First-principles data

Calculations on Sr4Pd8BiSb3 in Fmm2 with PET-OMat-S (machine-learned potential) yield a bulk modulus of 45 GPa.
With vdW-DF-cx, we obtain for Ti2GaC MAX phase a density of states within about 0.4 eV of the Fermi level of 0.387 states/eV per atom.
Calculations on δ′-Ti2N in I41/amd with mBEEF yield a density of states within about 0.4 eV of the Fermi level of 0.461 states/eV per atom.
With DFT-PBEsol, we obtain for a neutral Sc vacancy in ScPt3Ga3 in R-3 (28-atom cell) a density of states within about 0.4 eV of the Fermi level of 0.294 states/eV per atom.
With DFT-HSE06, we obtain for the (100) facet of ZrNbSb in Pnma, no. 62 (film thickness 11.0 Å) (remark: doubtful: it includes the strain energy of another functional's geometry) a surface energy of 2.30 J/m².
Calculations on Se substituting for Ge (site 2 of 2) in Ag4CdGe2S7 in Cc (1 in 4) with SCAN0 yield a calculated widest gap near the Fermi level of 2.480 eV and a calculated gap between filled and empty levels of 2.480 eV.
With LDA (VWN), we obtain for Ga at the Sn position (GaSn) in YRh2Sn in I4/mmm, no. 139 (site fraction 1/8) a density of states within about 0.4 eV of the Fermi level of 0.442 states/eV per atom.
With DFT-r2SCAN, we obtain for CaTi2WO8 in C2/m, no. 12 a volume of 12.0 Å³ per atom.